According to DFT-HSE06, TaIrSi [F-43m] (-4.5% uniaxial strain along [111]) has a calculated VBM–CBM gap of 1.31 eV.